DFT results

Calculations on Ag3CuF6 [R-3, rhombohedral] with r2SCAN yield a logarithmic volume derivative of the magnetic moment of 0.32 and a bulk modulus under hydrostatic loading of 50.4 GPa.